DFT results

ilmenite cadmium metastannate was studied in DFT (PBEsol), where its average volume per atom equals 13.1 Å^3/atom.
HfTiSnS6 (No. 8) was studied in rev-vdW-DF2, where its average volume per atom equals 21.6 Å^3/atom.